Computed values

1. (101) face of low cristobalite (SiO2) bearing 4.9 F atoms per nm², etch step (*O)3SiF + HF(g) + H2O(g) → (*O)2SiF2 + *OH + H2O(g) (HF breaking the Si-O back bond, with H2O as the proton's relay), cell area 1.63 nm²: transition-state theory on rev-vdW-DF2//r2SCAN+rVV10 (remark: r2SCAN+rVV10 missed its lab check on barriers; a lower path may exist) log10 of the rate constant in s⁻¹ for reaction from the adsorbed state at 25 °C -3.9, log10 of the rate constant in s⁻¹ for reaction from the adsorbed state at 250 °C 2.4, log10 of the rate constant in s⁻¹ for reaction from the adsorbed state at 600 °C 5.7
2. Si(100)-2×1 surface with one OH and one H per dimer and all OH groups aligned on one side of the row, reaction O-H* + SiCl4 → O-SiCl3* + HCl (first ligand exchange), cell area 1.18 nm²: transition-state theory on HSE06-D3(BJ)//r2SCAN+rVV10 (remark: r2SCAN+rVV10 missed its lab check on barriers) log10 of the rate constant (s⁻¹) for reaction from the adsorbed state at 300 °C 6.9, log10 of the rate constant (s⁻¹) for reaction from the adsorbed state at 400 °C 7.6
3. hydrogen-passivated (2×1) reconstruction of the silicon (001) surface, outside the reaction site, reaction CH3* + H* → CH4(g) (recombinative desorption) at neighbouring atoms of two dimers in one row (Ge-CH3 and Ge-H), 2.36 nm² supercell: transition-state theory on r2SCAN+rVV10 (remark: this method missed its lab check on barriers; a state with two lone dangling bonds may have a lower, spin-polarized form) log10[k(400 °C)/s⁻¹], starting from the first state of the path -5.1, log10[k(600 °C)/s⁻¹], starting from the first state of the path -0.9, log10[k(800 °C)/s⁻¹], starting from the first state of the path 1.7, log10[k(1000 °C)/s⁻¹], starting from the first state of the path 3.6